r2SCAN meta-GGA gives a Ga atom (bonded to 4 O; 2.82 Å from the defect) at an O vacancy (charge 0; the missing O was bonded to 1 In, 2 Ga and 1 Zn; nearest metals In at 1.6 Å, Zn at 2.0 Å, Ga at 2.3 Å, Ga at 2.5 Å and Ga at 2.8 Å) in amorphous InGaZnO4 (a-InGaZnO4) (remark: not checked against measurements; a learned potential made the glass; with the core hole its sign may differ) an initial-state Ga 1s binding-energy shift (relative to its element's mean in the defect-free film) of 0.12 eV and an initial-state Ga 1s binding-energy shift (relative to the same atom without the defect) of 0.17 eV.